DFT results

Q: What does r2SCAN meta-GGA give for a (010) slab of KCNSe (space group Pbcm, No. 57) (13.4 Å thick layer)?
A: The γ_surf is 0.2 J m-2.

Q: What does r2SCAN meta-GGA give for a (110) slab of Zr2Co2Sn (space group Cmmm, No. 65) (7.4 Å thick layer)?
A: The mean nearest-neighbour (NN) spacing is 2.525 Å, the vertical distance between the film's topmost and bottommost nuclei is 5.944 Å and the shortest interatomic distance is 2.446 Å.

Q: What does BEEF-vdW give for the (010) surface of LaYIrGa (space group Amm2) (10.4 Å film)?
A: The density of states N(E) averaged over approximately EF ± 0.2 eV is 0.891 states/eV per atom.

Task: estimate the HSE06 hybrid DFT result for a Co dopant on a Nb site in NbTe4 (space group C2/c, No. 15) (on 1 of 6 sublattice sites) (remark: doubtful: it includes the strain energy of another functional's geometry).
Answer: energy of substitution 2.0 eV

Q: What does HSE06 hybrid DFT give for the (10-10) surface of Cu5In (space group P-62m) (4.0 Å film)?
A: The density of states N(E) averaged over approximately EF ± 0.2 eV is 0.281 states/eV per atom.

Task: estimate the rev-vdW-DF2 result for Sn3PtS8 (space group P2/m).
Answer: hole effective mass mh* harmonically averaged over directions 0.621 mₑ

Task: estimate the HSE06 hybrid DFT result for Ca2PtP (space group Amm2).
Answer: calculated energy band gap 0.0 eV

Q: What does HSE06 hybrid DFT give for a (010) slab of Bi3AsSe3 (space group P2_1/m, No. 11) (8.4 Å thick layer)?
A: The calculated min. direct gap is 0.996 eV.

Q: What does MACE-MPA-0 (machine-learned potential) give for ordered Cu2GeTe2.5Se0.5 (space group P1, No. 1)?
A: The E_f is -0.1 eV atom⁻¹.

Q: What does r2SCAN meta-GGA give for a neutral interstitial O atom in B5PAs2Sb2 (space group Imm2, No. 44) (50-atom host supercell, chemical potentials taken from the elemental phases)?
A: The energy of formation is -1.7 eV.

Q: What does DFT (PBEsol) give for S substituting for N (3-fold site) in Hf3N2O3 (space group Cmc21) (1 in 8)?
A: The energy of substitution is 1.8 eV.

Task: estimate the HSE06+D3(BJ) result for Cl substituting for Te in 1T-TiTe2 (space group P-3m1) (1 in 18) (remark: doubtful: it includes the strain energy of another functional's geometry).
Answer: energy of substitution -0.8 eV

Task: estimate the r2SCAN meta-GGA result for a Co dopant on a Rh site in LaRhSn2 (space group R-3m, No. 166) (on 1 of 8 sublattice sites).
Answer: unit-cell edge length a 4.480 Å, length of lattice vector c 16.90 Å, average nearest-neighbor distance at the 6-coordinate dopant site 2.671 Å and volume change per atom -0.445 %

Task: estimate the DFT-LDA result for Al5GaSi6P6 (space group Cm).
Answer: calculated energy band gap 1.1 eV

Task: estimate the optPBE-vdW result for Be3ZnTe2S2 (space group Cmm2, No. 35).
Answer: calculated energy band gap 1.5 eV

Task: estimate the r2SCAN+SOC result for Ta5In (space group C2/m, No. 12).
Answer: density of states N(E) averaged over approximately EF ± 0.4 eV 0.821 states/eV per atom